Q: What does DFT (r2SCAN) give for RuNbC (P4/nmm, tetragonal)?
A: The electronic DOS in a window of about ±0.4 eV centered on the Fermi energy is 0.594 states/eV per atom, the isotropic shear modulus μ (Hill approximation) is 171.1 GPa, the Hill-averaged Young's modulus is 428.4 GPa, the elastic constant C11 is 482.1 GPa, the elastic constant C12 is 211.7 GPa and the elastic constant C13 is 172.4 GPa.

Q: What does SCAN give for a substitutional Zn impurity at the Sn site in L12 SnNi3 (1 in 8) (remark: doubtful: it includes the strain energy of another functional's geometry)?
A: The substitution energy is 0.51 eV.

Q: What does hybrid DFT (HSE06) give for a Pb2CaTe3(010) slab (Immm, orthorhombic) (6.4 Å film)?
A: The nearest-neighbor distance averaged over all atoms is 3.027 Å, the geometric slab thickness excluding atomic radii is 3.704 Å and the minimum distance between any two atoms is 3.006 Å.

Q: What does hybrid DFT (HSE06) give for Rh2CeGe2 (I4/mmm, tetragonal) (remark: doubtful: it includes the strain energy of another functional's geometry)?
A: The enthalpy of formation is -1.23 eV/atom.

Q: What does DFT (PBEsol) give for AuAsTe (Pnma)?
A: The unit-cell parameter a is 12.79 Å, the b is 4.475 Å, the lattice constant c is 5.748 Å, the crystallographic density D_x is 8.067 g/cm³, the nearest-neighbor distance averaged over all atoms is 2.528 Å and the minimum distance between any two atoms is 2.478 Å.

Q: What does r2SCAN+D3(BJ)+SOC give for BiCuSF2 (Cmcm, orthorhombic) (remark: doubtful)?
A: The harmonic mean of the directional hole effective masses is 2.461 m_0.

Task: estimate the DFT (PBEsol) result for Mn substituting for Nb (12-fold site) in Be2Nb3 (P4/mbm) (1 in 18).
Answer: electronic DOS in a window of about ±0.4 eV centered on the Fermi energy 0.836 states/eV per atom

Q: What does WC give for NaLi5Te2F2 (I4/mmm) (remark: doubtful)?
A: The harmonic mean of the directional hole effective masses is 0.355 m_0.

Task: estimate the DFT (PBEsol) result for a neutral interstitial H atom in WTi (R3, rhombohedral) (32-atom cell) (remark: doubtful: the average over energy may be far from the value at the Fermi level itself, and can even change the other way).
Answer: electronic DOS in a window of about ±0.4 eV centered on the Fermi energy 1.009 states/eV per atom

Q: What does hybrid DFT (HSE06) give for Cu7Pt2Co3 (P2/m, monoclinic)?
A: The calculated bandgap is 0.00 eV.

Q: What does DFT (r2SCAN) give for Sn6SiO8 (F-43m, cubic)?
A: The enthalpy of formation is -1.67 eV/atom.

Q: What does PBEsol+SOC give for a 2D sheet of CrLiBr4 (P2/m, monoclinic) (2 layers)?
A: The magnetic moment per atom is 0.50 Bohr magnetons per atom.